Calculated properties

* VGaF6 in R-3, rhombohedral, +0.75% (0001) biaxial strain: HSE06 average volume per atom 13.0 Å^3/atom